AuBe5-type UNi5, under biaxial strain of +4.5% in the (111) plane / PBEsol / lowest optical phonon at the zone centre (negative if imaginary): 65.10 cm⁻¹
C5H11NO2 (P21/c), at 2 GPa / MACE-MPA-0+D3(BJ) (machine-learned potential) / lowest optical phonon at the zone centre (negative if imaginary): 35.00 cm⁻¹
S1 Se5 Sn2 Ti1 (P3m1) / LDA / lowest optical phonon at the zone centre (negative if imaginary): 20.05 cm⁻¹
Ge3 Se5 Sn3 Te1 (P3m1) / MACE-MPA-0 (machine-learned potential) / lowest optical phonon at the zone centre (negative if imaginary): 23.43 cm⁻¹
Sb1 V1 Zr2 (P4/mmm) / PET-OMat-S (machine-learned potential) / lowest optical phonon at the zone centre (negative if imaginary): 120.2 cm⁻¹
Au4 Zr1 (I4/m) / EAM (force field) / lowest optical phonon at the zone centre (negative if imaginary): 65.52 cm⁻¹
Fe1 Ni9 Zr2 (P4/mmm) / MACE-MPA-0 (machine-learned potential) / lowest optical phonon at the zone centre (negative if imaginary): 97.74 cm⁻¹
Ag1 Co3 Nb1 Ta1 (R3m) / MACE-MPA-0 (machine-learned potential) / lowest optical phonon at the zone centre (negative if imaginary): -40.46 cm⁻¹